| compound | case | theory | remark | ¹⁷O isotropic hyperfine coupling constant [MHz] | oxygen-17 anisotropic hyperfine constant b, defined by A∥ = a + 2b [MHz] |
|---|---|---|---|---|---|
| alpha-quartz silica | Ag_{Si}, charge 0, spin 1/2, about C2 symmetry, nucleus: O with 1 Si at 1.61 Å and 1 Ag at 1.89 Å, 2.83 Å from the atom with the most spin, mean of 2 alike | r2SCAN on HSE06 geometries | HSE06, which gave the structure, may spread the hole too far; in a test radical the isotropic part was over 25% off the all-electron value | -10.5 | 7.20 |